Simulation summary

Calculations on Rh2Pt6Cu (#12) with DFT-r2SCAN yield a mean Bader charge on rhodium atoms of 0.24 e, a mean Bader charge on platinum atoms of -0.15 e and a mean Bader charge on copper atoms of 0.42 e.
With DFT-r2SCAN, we obtain for Ce8C3O4N (#166) a mean Bader charge on cerium atoms of 1.67 e, a mean Bader charge on carbon atoms of -1.95 e, a mean Bader charge on oxygen atoms of -1.43 e and a mean Bader charge on nitrogen atoms of -1.78 e.
Calculations on Y3RhCu2 (#164) with DFT-r2SCAN yield a mean Bader charge on yttrium atoms of 1.55 e, a mean Bader charge on rhodium atoms of -2.07 e and a mean Bader charge on copper atoms of -1.29 e.
Calculations on BaMnH2Cl8 (#12) with r²SCAN+U+rVV10 yield a mean Bader charge on barium atoms of 1.66 e, a mean Bader charge on manganese atoms of 1.66 e, a mean Bader charge on hydrogen atoms of 0.42 e and a mean Bader charge on chlorine atoms of -0.52 e.
Calculations on La2Ni4ZnSn3 (#115) with DFT-r2SCAN yield a mean Bader charge on lanthanum atoms of 1.53 e, a mean Bader charge on nickel atoms of -0.58 e, a mean Bader charge on zinc atoms of -0.02 e and a mean Bader charge on tin atoms of -0.24 e.
With DFT-r2SCAN, we obtain for Na2Cr3NbSe8 (#10) a mean Bader charge on sodium atoms of 0.86 e, a mean Bader charge on chromium atoms of 1.26 e, a mean Bader charge on niobium atoms of 1.89 e and a mean Bader charge on selenium atoms of -0.92 e.
Calculations on BiHgSbS4 (#12) with r²SCAN+rVV10 yield a mean Bader charge on bismuth atoms of 1.35 e, a mean Bader charge on mercury atoms of 0.58 e, a mean Bader charge on antimony atoms of 1.30 e and a mean Bader charge on sulfur atoms of -0.81 e.
Calculations on RaZn2As2 (#139) with DFT-r2SCAN yield a mean Bader charge on radium atoms of 1.42 e, a mean Bader charge on zinc atoms of 0.54 e and a mean Bader charge on arsenic atoms of -1.24 e.
Calculations on SrYPt4 (#216) with DFT-r2SCAN yield a mean Bader charge on strontium atoms of 1.33 e, a mean Bader charge on yttrium atoms of 1.80 e and a mean Bader charge on platinum atoms of -0.78 e.
With r²SCAN+rVV10, we obtain for HfSeS (P21/m) a mean Bader charge on hafnium atoms of 2.16 e, a mean Bader charge on selenium atoms of -1.03 e and a mean Bader charge on sulfur atoms of -1.13 e.
With r²SCAN+rVV10, we obtain for NpH2Br (#166) a mean Bader charge on neptunium atoms of 1.84 e, a mean Bader charge on hydrogen atoms of -0.60 e and a mean Bader charge on bromine atoms of -0.63 e.
Calculations on ordered GeTe0.5Se0.5 (#160) with r²SCAN+rVV10 yield a mean Bader charge on germanium atoms of 0.51 e, a mean Bader charge on tellurium atoms of -0.37 e and a mean Bader charge on selenium atoms of -0.66 e.
Calculations on PaPu2F12 (#12) with r²SCAN+U yield a mean Bader charge on protactinium atoms of 3.37 e, a mean Bader charge on plutonium atoms of 2.67 e and a mean Bader charge on fluorine atoms of -0.73 e.
With DFT-r2SCAN, we obtain for La6MgAg (#139) a mean Bader charge on lanthanum atoms of 0.33 e, a mean Bader charge on magnesium atoms of -0.48 e and a mean Bader charge on silver atoms of -1.52 e.
With r²SCAN+rVV10, we obtain for Sb11S18 (#1) a mean Bader charge on antimony atoms of 1.30 e and a mean Bader charge on sulfur atoms of -0.80 e.
Calculations on InGa5Al (#123) with DFT-r2SCAN yield a mean Bader charge on indium atoms of 0.23 e, a mean Bader charge on gallium atoms of -0.20 e and a mean Bader charge on aluminum atoms of 0.76 e.